Calculated properties

Formula & Method & Remark & Result \\
\hline
amorphous Zr45Al44Hf11 oxide & r2SCAN+rVV10 & a learned potential made the glass & dens. 5.214 g/cc; E 152 GPa; average cation CN 5.77; mean bond length ⟨d⟩ 2.016 Å; energy of formation -3.49 eV atom⁻¹ \\
non-crystalline As$_{48}$Se$_{40}$Te$_{12}$ & r2SCAN+rVV10 & a learned potential made the glass & dens. 4.675 g/cc; E 16.4 GPa; ⟨CN⟩ 2.49; mean bond length ⟨d⟩ 2.482 Å; energy of formation 0.0201 eV atom⁻¹ \\
non-crystalline Zr$_{0.55}$Si$_{0.38}$Al$_{0.07}$O$_{1.965}$ & r2SCAN+rVV10 & a learned potential made the glass & dens. 4.066 g/cc; E 96.8 GPa; average cation CN 5.25; mean bond length ⟨d⟩ 1.958 Å; energy of formation -3.33 eV atom⁻¹ \\
non-crystalline Si$_{0.73}$Al$_{0.21}$P$_{0.06}$O$_{1.925}$ & r2SCAN+rVV10 & a learned potential made the glass & dens. 2.385 g/cc; E 74.1 GPa; average cation CN 4.02; mean bond length ⟨d⟩ 1.641 Å; energy of formation -2.95 eV atom⁻¹ \\
non-crystalline In$_{0.94}$Mg$_{0.06}$O$_{1.47}$ & r2SCAN+rVV10 & a learned potential made the glass & dens. 6.671 g/cc; E 112 GPa; average cation CN 5.55; mean bond length ⟨d⟩ 2.156 Å; energy of formation -1.83 eV atom⁻¹ \\
amorphous Si23Ge19Se58 & r2SCAN+rVV10 & a learned potential made the glass & dens. 3.800 g/cc; E 19.7 GPa; ⟨CN⟩ 2.82; mean bond length ⟨d⟩ 2.387 Å; energy of formation -0.275 eV atom⁻¹ \\
non-crystalline Y$_{0.3}$Ta$_{0.26}$Ti$_{0.26}$Al$_{0.18}$O$_{1.89}$ & r2SCAN+rVV10 & a learned potential made the glass & dens. 5.647 g/cc; E 118 GPa; average cation CN 5.92; mean bond length ⟨d⟩ 2.075 Å; energy of formation -3.39 eV atom⁻¹ \\
amorphous Hf49Ba30Ti13Al8 oxide & r2SCAN+rVV10 & a learned potential made the glass & dens. 6.778 g/cc; E 88.5 GPa; average cation CN 6.23; mean bond length ⟨d⟩ 2.313 Å; energy of formation -3.52 eV atom⁻¹ \\
amorphous Sr41Al32Si15La12 oxide & a learned potential & - & dens. 3.991 g/cc; number density 65.21 atoms/nm³; average cation coordination 5.444 \\
amorphous Al70Li18Si12 oxide & r2SCAN+rVV10 & a learned potential made the glass & dens. 2.846 g/cc; E 118 GPa; average cation CN 4.27; mean bond length ⟨d⟩ 1.809 Å; energy of formation -3.09 eV atom⁻¹ \\
non-crystalline YZrO$_x$N$_y$ (Y:Zr = 66:34, O:N = 95:5) & r2SCAN+rVV10 & a learned potential made the glass & dens. 5.276 g/cc; E 112 GPa; average cation CN 6.25; mean bond length ⟨d⟩ 2.241 Å; energy of formation -3.66 eV atom⁻¹ \\
a-Co$_{81}$Nb$_{11}$P$_8$ & r²SCAN & a learned potential made the glass & dens. 8.621 g/cc; ⟨CN⟩ 12.4; mean bond length ⟨d⟩ 2.555 Å; energy of formation -0.0138 eV atom⁻¹ \\
amorphous Hf57La23W20 oxide & r2SCAN+rVV10 & a learned potential made the glass & dens. 7.843 g/cc; E 97.5 GPa; average cation CN 6.32; mean bond length ⟨d⟩ 2.171 Å; energy of formation -3.39 eV atom⁻¹ \\
amorphous Zn52Sn42Mg6 oxide & r2SCAN+rVV10 & a learned potential made the glass & dens. 6.046 g/cc; E 111 GPa; average cation CN 5.05; mean bond length ⟨d⟩ 2.038 Å; energy of formation -1.74 eV atom⁻¹ \\
non-crystalline Ba$_{0.38}$W$_{0.05}$Te$_{0.57}$O$_{1.67}$ & r2SCAN+rVV10 & a learned potential made the glass & dens. 5.282 g/cc; E 30.9 GPa; average cation CN 5.23; mean bond length ⟨d⟩ 2.401 Å; energy of formation -1.93 eV atom⁻¹ \\
non-crystalline Ta$_{0.52}$Al$_{0.48}$O$_{2.02}$ & r2SCAN+rVV10 & a learned potential made the glass & dens. 6.095 g/cc; E 120 GPa; average cation CN 5.22; mean bond length ⟨d⟩ 1.906 Å; energy of formation -3.09 eV atom⁻¹ \\